{"compound": "Ag2CdGeSe2Te2", "space_group": "C2", "system": "-1% [010] uniaxial strain", "method": "HSE06", "calculated Eg (direct) [eV]": 0.715}